Compound & Space group & Functional & E_form [eV atom⁻¹] \\
\hline
monoclinic ZrTi₄Mn & C2/m & GGA-PBEsol & -0.08 \\
rhombohedral TaCoNiSi₃ & R3m & r²SCAN & -0.42 \\
monoclinic MoReS₄ & Pm & PET-OMat-S+D3(BJ) (machine-learned potential) & -0.75 \\
UNi3Pt2 & Imm2 & MACE-MPA-0 (machine-learned potential) & -0.37 \\